Calculated properties

tetragonal BiPd3Mg4 (space group P4/mmm, no. 123) | DFT-r2SCAN | net magnetization: 0.00 μB/atom
CuTiS2 (space group P-3m1) | DFT-r2SCAN | calculated bandgap: 0.00 eV